- SrCaH$_4$ in Pmc2$_1$: GGA-PBEsol electron band mass 0.66 m0
- Zr$_2$Sn$_3$S$_5$Se$_5$ in P3m1: PBE+D3(BJ) electron band mass 0.57 m0
- Pb$_2$SnSeTe$_2$ in Imm2: r²SCAN electron band mass 0.15 m0
- Sc$_3$Al$_2$InN$_6$ in Cm: GGA-PBEsol electron band mass 0.42 m0
- Be$_6$Te$_5$Se in Cm: GGA-PBEsol electron band mass 0.25 m0
- Zn$_3$CdCl$_6$Br$_2$ in P3m1: PBE+D3(BJ) electron band mass 0.36 m0
- BiGaO$_3$ in R32: r²SCAN+rVV10 electron band mass 0.48 m0
- SnGeS$_2$Se$_2$ in Pm: r²SCAN+rVV10 electron band mass 0.41 m0
- Hf$_2$SnS$_6$ in C2/m, 2D form, 1 layer thick: optB88-vdW electron band mass 0.54 m0
- SrPb$_2$MgNb$_2$O$_9$ in P$\bar{3}$m1: r²SCAN+rVV10 electron band mass 0.72 m0
- AlGa$_2$B$_3$N$_3$P$_3$ in P31m: r²SCAN electron band mass 0.26 m0
- PbO in Pmn2$_1$, 2D form, number of layers: 2: PBE+D3(BJ) electron band mass 0.29 m0
- Ga2TeS in R3m: LDA+SOC electron band mass 0.28 m0
- Be$_2$Zn$_4$TeS$_2$Se$_3$ in Cm: GGA-PBE electron band mass 0.17 m0
- MgTaVO$_6$ in Amm2: GGA-PBE (remark: doubtful: the cell isn't fully relaxed) electron band mass 2.42 m0
- TiSiCO6 in P2: GGA-PBE electron band mass 2.61 m0
- MgZnSc4N4F4 in F-43m: GGA-PBE electron band mass 0.40 m0
- Sc3InAlN5 in I4mm: GGA-PBE electron band mass 0.25 m0
- MgScGaO$_4$ in R3m: GGA-PBEsol electron band mass 0.41 m0
- TeSe$_5$ in C2: GGA-PBEsol (remark: doubtful: the gap is so narrow that the bands may be inverted) electron band mass 0.06 m0
- GeP in C2/m, 2D form, 1 layer thick: PBE+D3 electron band mass 0.26 m0
- GeSb$_2$Te$_4$ in R3m, 2D form, 1 layer thick: rev-vdW-DF2 electron band mass 0.09 m0
- InGaSe$_2$ in R3m, 2D form, number of layers: 2: optB88-vdW electron band mass 0.15 m0
- Sc$_2$InN$_3$ in Immm: r²SCAN electron band mass 0.44 m0
- ZnIn2Te3Se in Cm: GGA-PBEsol (remark: doubtful) electron band mass 0.08 m0
- PbCdSeTe in R3m: r²SCAN electron band mass 0.18 m0
- Hf3N4 in Fd-3m: BLYP electron band mass 0.28 m0
- Hf$_2$ZrS$_4$Se$_2$ in C2/m, 2D form, number of layers: 2: r²SCAN+D3(BJ) (remark: doubtful) electron band mass 0.48 m0
- TaNb2N5 in Cmc21: GGA-PBE electron band mass 0.40 m0
- Sn$_3$SiSSe$_7$ in P1: r²SCAN+D3(BJ) electron band mass 0.33 m0
- WMo$_3$S$_8$ in Cm, 2D form, number of layers: 2: r²SCAN+D3(BJ) electron band mass 0.42 m0
- SnHfO$_3$ in R$\bar{3}$: rev-vdW-DF2 electron band mass 0.98 m0